SiCl4 on fluorinated rutile GeO2(110) (5.6 terminal F and 5.6 bridging F per nm²), coverage 0.93 per nm², intact
functional: r²SCAN+rVV10
shortest nonbonded distance from Cl of the adsorbed species to F of the substrate surface: 3.18 Å
largest change in Si–Cl bond distance upon adsorption: 0.006 Å